| crystal | symmetry | case | theory | remark | result | lab value |
|---|---|---|---|---|---|---|
| Ca3Mg2Cu2As4 | P-3m1 | Cd substituting for Cu, 1 in 6 | hybrid DFT (HSE06) | - | calculated widest gap near the Fermi level 0.895 eV; calculated gap between filled and empty levels 0.000 eV | - |
| MgSc2GeO6 | R3 | neutral oxygen self-interstitial, 40-atom supercell | MS2 | - | calculated widest gap near the Fermi level 4.596 eV; calculated gap between filled and empty levels 4.596 eV | - |
| Hg2Zn2STe3 | Cm | Cd substituting for Zn (next to 4 Te), 1 in 8 | HISS | - | calculated widest gap near the Fermi level 0.896 eV; calculated gap between filled and empty levels 0.896 eV | - |
| PbBPO5 | P3121 | neutral phosphorus self-interstitial, 24-atom supercell | DFT-PBEsol | doubtful | calculated widest gap near the Fermi level 1.022 eV | - |
| InGa5P2As4 | Pmm2 | neutral antisite phosphorus on the arsenic sublattice (site 3 of 4), 24-atom supercell | DFT-PBEsol | - | calculated widest gap near the Fermi level 0.585 eV; calculated gap between filled and empty levels 0.585 eV | - |
| RbSnCl3 | R-3 | - | hybrid DFT (HSE06) | - | calculated widest gap near the Fermi level 4.615 eV; calculated gap between filled and empty levels 4.615 eV | - |
| Gd2Zr2O7 pyrochlore | - | fluorine-on-oxygen substitution (next to 2 Zr), site fraction 1/28 | HISS | - | calculated widest gap near the Fermi level 3.425 eV; calculated gap between filled and empty levels 1.669 eV; net spin moment of the cell 55 μB; largest spin moment on one atom 6.930 μB | - |
| CsBiSe2 | R-3m | Pb substituting for Bi, 1 in 7 | DFT (r2SCAN) | - | calculated widest gap near the Fermi level 1.042 eV; calculated gap between filled and empty levels 0.189 eV | - |
| Ba6ZrS8 | Fm-3m | - | SCAN0 | - | calculated widest gap near the Fermi level 4.087 eV; calculated gap between filled and empty levels 4.087 eV | - |
| In8Te4Se3S | Pm | neutral indium-site vacancy (site 6 of 8), 32-atom supercell | HSE06+D3(BJ) | - | calculated widest gap near the Fermi level 0.671 eV; calculated gap between filled and empty levels 0.000 eV | - |
| NaBiF6 | R-3 | lithium-on-sodium substitution, site fraction 1/4 | r²SCAN+D3(BJ) | - | calculated widest gap near the Fermi level 5.468 eV; calculated gap between filled and empty levels 3.822 eV | - |
| Sr2As | I4/mmm | germanium-on-arsenic substitution, site fraction 1/10 | DFT (r2SCAN) | doubtful: the cells may be in different spin or electronic states, so their differences needn't come from the stated change | calculated widest gap near the Fermi level 0.399 eV | - |
| AgAlS2 | P3m1 | bismuth-on-silver substitution, site fraction 1/9 | evGW@r²SCAN | doubtful | calculated widest gap near the Fermi level 0.895 eV | undoped AgAlS2 (chalcopyrite, I-42d): band gap = 3.13 eV |
| V2O3F3 | P1 | niobium-on-vanadium substitution (site 1 of 4), site fraction 1/12 | hybrid DFT (HSE06) | doubtful | calculated widest gap near the Fermi level 3.065 eV | - |
| Li2H6PtO6 | P-3 | Na substituting for Li, 1 in 6 | HSE06+D3(BJ) | - | calculated widest gap near the Fermi level 4.431 eV; calculated gap between filled and empty levels 4.431 eV | - |
| MgHgSe2 | P21/m | - | hybrid DFT (HSE06) | - | calculated widest gap near the Fermi level 1.348 eV; calculated gap between filled and empty levels 1.348 eV | - |
| Tl2PbZrS4 | C2/c | neutral Zr-on-Pb antisite, 32-atom cell | r²SCAN+rVV10 | doubtful: the moment doesn't fit the electron count, so bands are partly filled on this k-mesh | calculated widest gap near the Fermi level 0.883 eV; calculated gap between filled and empty levels 0.000 eV | - |
| MgZn3Se3Te | Amm2 | neutral Mg-on-Zn antisite (next to 2 Se and 2 Te), 32-atom cell | DFT-PBEsol | - | calculated widest gap near the Fermi level 1.170 eV; calculated gap between filled and empty levels 1.170 eV | - |
| YPb2SbO6 | C2/m | - | DFT (LDA) | - | calculated widest gap near the Fermi level 2.196 eV; calculated gap between filled and empty levels 2.196 eV | - |
| TeS | P212121 | iodine-on-tellurium substitution (site 2 of 2), site fraction 1/16 | HSE06+D3(BJ) | - | calculated widest gap near the Fermi level 0.865 eV; calculated gap between filled and empty levels 0.000 eV | - |
| theta-Al2O3 | - | rhenium-on-aluminum substitution (4-fold site), 6.25% Re doping | hybrid DFT (HSE06) | - | calculated widest gap near the Fermi level 3.087 eV; calculated gap between filled and empty levels 3.087 eV; net spin moment of the cell 2 μB; largest spin moment on one atom 1.096 μB | undoped Al2O3 (θ, C2/m): band gap = 7.4 eV |
| Al4P3As | P3m1 | - | DFT-PBEsol | - | calculated widest gap near the Fermi level 1.546 eV; calculated gap between filled and empty levels 1.546 eV | - |
| MgFePO5 | P1 | - | DFT-PBEsol | doubtful: it relaxed to a cell whose proportions differ from the given one's by over 8% | calculated widest gap near the Fermi level 0.470 eV; calculated gap between filled and empty levels 0.094 eV | - |
| Ag2Cd4Tl2S7Cl | Cm | close pair | r²SCANh | doubtful | calculated widest gap near the Fermi level 0.908 eV | - |
| CdZnIn4O8 | C2/m | neutral zinc self-interstitial, 28-atom supercell | hybrid DFT (HSE06) | - | calculated widest gap near the Fermi level 0.976 eV; calculated gap between filled and empty levels 0.000 eV | - |
| BPSe4 | I-4 | neutral phosphorus-site vacancy, 30-atom supercell | DFT-PBEsol | - | calculated widest gap near the Fermi level 1.124 eV; calculated gap between filled and empty levels 0.000 eV | - |
| Mg2Cd4S3Se3 | P3m1 | neutral Se vacancy (next to 1 Cd and 3 Mg), 48-atom cell | AM05 | - | calculated widest gap near the Fermi level 1.125 eV; calculated gap between filled and empty levels 1.125 eV | - |
| Ag3PSe4 | Pmn21 | - | AM05 | - | calculated widest gap near the Fermi level 0.436 eV; calculated gap between filled and empty levels 0.436 eV | - |
| orthorhombic CsPbCl3 | Pnma | - | DFT (r2SCAN) | - | calculated widest gap near the Fermi level 2.821 eV; calculated gap between filled and empty levels 2.821 eV | - |
| InSnI3 | Cmcm | sulfur-on-iodine substitution (site 2 of 2), site fraction 1/18 | DD-r²SCANH | - | calculated widest gap near the Fermi level 1.347 eV; calculated gap between filled and empty levels 1.347 eV; net spin moment of the cell 1 μB; largest spin moment on one atom 0.320 μB | - |
| ScInGa2O6 | Cm | neutral gallium-site vacancy (4-fold site), 30-atom supercell | r²SCAN+rVV10 | doubtful | calculated widest gap near the Fermi level 1.443 eV | - |
| Sb4STe5 | Pm | - | DFT (r2SCAN) | - | calculated widest gap near the Fermi level 0.367 eV; calculated gap between filled and empty levels 0.367 eV | - |